DFT results

HSE06 ΔSCF on r²SCAN+rVV10 geometries run on bare Cu2O(111), surface Cu atom (bonded to O, and to I of the adsorbate; 0.6 Å below the adsorbate-free surface's top heavy atom; one of 2 alike) beside reacted SiH2I2 (split into H2ISi (on Cu and O) and I (on Cu)), coverage 0.81 per nm² (remark: its lab check passed, but had no case like this; another termination may be more stable; the surface is metastable, as it has a lower form; includes a rearrangement of the slab; other products may be lower; less sure for a transition metal in a compound) finished: Cu 2p3/2 BE shift from the substrate signal = 0.44 eV